Simulation summary

| compound | case | functional | remark | result |
|---|---|---|---|---|
| fluorinated ($\bar{1}$11) surface of monoclinic HfO$_{2}$ with 18.3 F atoms per nm² | intact adsorbed AlMe3, θ = 0.76 nm⁻² | r²SCAN on r²SCAN+rVV10 geometries | the surface is metastable, as it has a lower form; partly dissociated, with a bond stretched by over 18%; at best metastable, as a reacted form is lower; a bond of the surface opens | shift of the vacuum level by the adsorbate (relative to the adsorbate-free surface) -0.55 eV |
| a-SiO$_{2}$ with 2.1 OSiMe3/nm² and 2.1 OH/nm² | C atom (in C5H10O2; bonded to 3 H and C; one of 3 alike) of reacted tBuCOOH (turned into C6H13O2 (with CH3 from the slab, on Si)), θ = 0.69 nm⁻² | r²SCAN ΔSCF on r²SCAN+rVV10 geometries | its lab check passed, but had no case like this; one small patch, and a learned potential made the glass; the surface is metastable, as it has a lower form; other products may be lower | core-level C 1s binding energy (from the vacuum level of the adsorbate-free surface, calibrated to one measured line) 289.33 eV |